First-principles data

Crystal & Space group & System & Method & Remark & Result \\
\hline
single H₂O molecule + free-standing monolayer h-BN with an 16-atom, four-ring pyrene-shaped pore and 10 rim atoms each terminated by one H & - & in its physisorption well on the upper side, the relaxed defect's two sides differing and one being called the upper & HSE06-D3(BJ) on r2SCAN+rVV10 geometries & - & calculated gap between the filled and empty levels at Γ (in a periodic sheet of 122 atoms) 5.51 eV \\
amorphous Ga-Zn mixed oxide with a molar Ga-to-Zn ratio of 2:1 & - & O atom (bonded to 2 Ga and 1 Zn; 3.98 Å from the defect) at interstitial H (charge -1; as a hydroxyl; nearest metals Ga at 2.4 Å, Zn at 2.5 Å, Zn at 3.1 Å, Ga at 3.1 Å and Zn at 3.2 Å) & HSE06 on r2SCAN geometries & such values missed their lab check; a learned potential made the glass; it may ionize in a larger cell; metals trap two of the electrons & quadrupole coupling C_Q of ¹⁷O 5.26 MHz \\
layered hexagonal (held flat) Al0.67Sc0.33N with C on 2.08% of the anion sites and O on 2.08% of the anion sites & - & stress-free, one quasi-random Al32Sc16CN46O cell & r2SCAN+rVV10 & - & effective coordination number of O 3.7; mean bond length of O 2.009 Å; effective coordination number of C 4.8; mean bond length of C 2.040 Å \\
HCl-modified a-InGaZnO₄ (7.7 HCl per nm² added to the bare surface) & - & recoil ejection of ZnCl from the surface, Zn at z_top − 0.91 Å (z_top = highest atom), ZnCl kicked as one unit along the outward normal with its shared ligands, bonded to the surface via 1 Zn-O, 2 Zn-Cl and 1 Cl-Zn, A = 1.16 nm², T = 0 K & RPBE on r2SCAN geometries & not checked against measurements; a learned potential made the glass & frozen-atom removal energy (to take neutral ZnCl far away with every atom frozen) 5.51 eV \\
isolated Ru adatom on a pseudomorphic Cu monolayer on Pt(111) & - & - & r2SCAN+rVV10 & the adatom is metastable, as it's lower once it enters or rearranges the surface; it's partly embedded in the top layer; functionals disagree on its spin; the added element's arrangement is assumed & energy change on exchange with a surface atom -0.676 eV \\
gaseous WBr5 & - & name: tungsten pentabromide & binary-encounter-Bethe (BEB) theory on Hartree-Fock orbitals with an ωB97M-V threshold & not checked against measurements; its ionization threshold is unsure & electron-impact ionization rate coefficient (Maxwellian electrons, kT = 2 eV) 6.2e-16 m³/s; electron-impact ionization rate coefficient (Maxwellian electrons, kT = 3 eV) 5.3e-15 m³/s \\
amorphous In-Zn oxide (In:Zn = 2:1) & - & O atom (neighbours Zn at 1.94 Å (which has 4 O), Zn at 1.95 Å (4 O), In at 2.08 Å (5 O)), defect-free, quenched sample 7, 1 eV broadening, energy scale calibrated to ZnO's measured peak & r2SCAN with half a core hole & not checked against measurements; a learned potential made the glass & peak cross-section of the O K-edge absorption (1st of 3 peaks) 1.21 Mb; peak cross-section of the O K-edge absorption (2nd of 3 peaks) 0.73 Mb; peak cross-section of the O K-edge absorption (3rd of 3 peaks) 0.53 Mb \\
surface reaction Ru(acac)(CO)₂(ads) → Ru(CO)₂(ads) + acac(ads) on Ru(10-15) & - & acac: acetylacetonate & r2SCAN+rVV10//rev-vdW-DF2 & the same calculation in rev-vdW-DF2 missed its lab check; the barrier may be too low, as DFT didn't follow the whole path & activation barrier from the adsorbed reactant 0.43 eV \\
the gas-phase ligand exchange RuF5 + SiH3N(CH3)2 → Ru(N(CH3)2)F4 + SiH3F & - & - & PW6B95-D3(BJ)//ωB97X-D3(BJ) & not checked against measurements & activation enthalpy at 298 K (from separated reactants, quartet path) -165.4 kJ/mol \\
the reaction Si3H8* → SiH3SiH2* + SiH3* on Si-terminated NiSi2(111) precovered with 15.6 Ni per nm² & - & 1.15 nm² cell & harmonic transition-state theory on rev-vdW-DF2 & this method missed its lab check on clean surfaces' barriers; the barrier may be far too high, as the path may not begin at the reactant's lowest pose; the saddle is mainly another motion than the bond's breaking & log10 of the backward rate constant in s⁻¹ (300 °C, per site at unit coverages) -1.3; log10 of the reaction probability per collision from the gas (300 °C) 0.0 \\
4H-carborundum & - & Cl at the C position neighboring vanadium at the Si position, 4H polytype, charge +3, spin 1/2, on the quasi-cubic site of C and the quasi-cubic site of Si, about Cs symmetry, nucleus: Si with 4 C at 1.85 to 1.94 Å and 1 V at 2.62 Å, 2.62 Å from the atom with the most spin, mean of 2 alike & hybrid DFT (HSE06) & - & net spin on the atom (in its Voronoi cell) 0.012 electrons; net s spin on the atom (in its PAW sphere) 0.003 electrons; net d spin on the atom (in its PAW sphere) 0.005 electrons \\
hexagonal niobium disilicide (NbSi₂) & #180 & vacancy-assisted Al migration, substitutional on the Si site, paired with V_Si & PBEsol on r2SCAN geometries & not checked against measurements & solute-vacancy binding energy (positive if they attract) 0.01 eV \\
(110) MgF₂ & - & reaction Mg(dmae)* + F* + Hdmae(g) → Mg(dmae)2* + HF(g) (dmae = 2-dimethylaminoethoxide) at a top Mg atom (originally bonded to 5 F), 1.58 nm² slab cell & RPBE//r2SCAN+rVV10 & not checked against measurements; a state may be metastable & reaction energy of the ligand's uptake 1.60 eV \\
wurtzite AlN & P63mc & Ge on Al's site next to Mg on Al's site, charge -1, spin 1/2, about C1 symmetry, nucleus: Al with 4 N at 1.86 to 1.91 Å, 3.15 Å from the atom with the most spin & DD-PBE0 on HSE06 geometries & this charge is never the stable one; rough, as it's sensitive to the k-mesh; the isotropic part lacks core polarization & isotropic ²⁷Al hyperfine coupling a 11.1 MHz; axial ²⁷Al hyperfine coupling b (A∥ = a + 2b) 1.26 MHz \\
MoBr₄(ads) → MoBr₃(ads) + Br(ads) on Mo₃Si(110) (Si termination, I precoverage 5.9 nm⁻²) & - & slab cell with a surface area of 1.35 nm² & rev-vdW-DF2 & this method missed its lab check on clean surfaces' barriers; any barrier to entering the layer is left out & energy of the transition state relative to the gas-phase reactant 0.13 eV \\
α-cristobalite SiO2(101) with 4.9 single silanols per nm² & - & C atom (in a molecule with no bond to the surface; bonded to O and 3 C) of intact adsorbed tBuOH, coverage 0.61 per nm² & r2SCAN ΔSCF on r2SCAN+rVV10 geometries & not checked against measurements & core-level C 1s binding-energy shift (relative to C bonded to O and 3 C in gaseous tBuOH) 0.27 eV; initial-state part of the C 1s shift (relative to C bonded to O and 3 C in gaseous tBuOH) 0.94 eV; final-state (screening) part of the C 1s shift (relative to C bonded to O and 3 C in gaseous tBuOH) -0.67 eV \\
monoclinic P21/c Hf₀.₅Zr₀.₅O₂ co-doped with Si (6.25%) and Ce (6.25%) on the cation sublattice & - & no applied stress, one SQS realization with cell contents Hf₁₄Zr₁₄Si₂Ce₂O₆₄ & r2SCAN+rVV10 & the monoclinic phase is strongly distorted & effective coordination number of Ce 6.4; mean bond length of Ce 2.249 Å; effective coordination number of O 3.0; mean bond length of O 2.080 Å \\
short-circuited Pt(111)/wurtzite Al₀.₆₇Sc₀.₃₃N(0001)/Pt(111) capacitor & - & 8 cation planes thick, ordered alloy with zigzag chains of the rarer cation, fcc Pt strained to fit the film, single domain, with 1/3 F added for each outermost cation at its top interface, polarized away from the top interface & r2SCAN+rVV10 & the same calculation in HSE06 missed its lab check; an interface reacted & electron barrier (interface that the polarization points away from) 2.07 eV; electron barrier (interface that the polarization points toward) 2.20 eV; hole barrier (interface that the polarization points away from) 1.29 eV; hole barrier (interface that the polarization points toward) 1.15 eV \\
reactant complex of the gas-phase abstraction Ir(EtCp)(CO)2 + NH2 → Ir(cyclo[C(CH2CH2)CHCHCHCH])(CO)2 + NH3 & - & in the doublet electronic state & ωB97X-D3(BJ) & - & entropy at 298 K and 1 bar relative to the separated reactants -116.5 J/(mol K); total Hirshfeld charge on the first reactant's atoms 0.03 e; net spin population on the first reactant's atoms 0.01 \\
polar Pca2₁ ZrO₂ with cation-site fractions of 6.25% Ba and 12.5% Ta & - & stress-free, single Zr₂₆Ta₄Ba₂O₆₄ special quasirandom structure, lowest-barrier path found without constraints for polarization reversal in 32 formula units & r2SCAN+rVV10 & - & volume per cation site (at the transition state) 35.04 Å³; calculated band gap (at the transition state) 4.0 eV \\
PH₃ on GaAs(100) (2×2) with As dimers each bearing a single H & - & undissociated, 0.78 molecules/nm² & ωB97M-V//r2SCAN+rVV10 & not checked against measurements & adsorption energy (negative if bound) -0.37 eV \\
cubic nickel (Ni) & #225 & sheared along [001] on (110), cell otherwise free to relax & DFT (r2SCAN) & - & true shear stress (at 1.4% shear strain) 2.08 GPa; true shear stress (at 3.5% shear strain) 5.18 GPa; true shear stress (at 7% shear strain) 10.2 GPa; true shear stress (at 10.5% shear strain) 14.8 GPa; true shear stress (at 14% shear strain) 19.0 GPa \\
gas-phase formation of SiH(NH₂)₃ and HCl from SiHCl(NH₂)₂ and NH₃ by protonolysis & - & - & CCSD(T)//ωB97X-D3(BJ) & the same calculation in ωB97M-V missed its lab check on activation energies & transition-state enthalpy at 298 K (relative to the separated reactants, singlet path, step 2 of 2) 13.0 kJ/mol \\
monolayer H-MoTe2 on a polar monolayer of α-In2Se3-type Ga2Te3 & - & 2×2 on √3×√3 cells, rotated by 30°, the polar layer strained to fit, the polar layer's dipole towards H-MoTe2, which lies on its fourfold side & rev-vdW-DF2 & not checked against measurements; rough, as the gap is nearly or fully closed & valence band maximum relative to the vacuum above -4.456 eV; conduction band minimum relative to the vacuum above -4.406 eV \\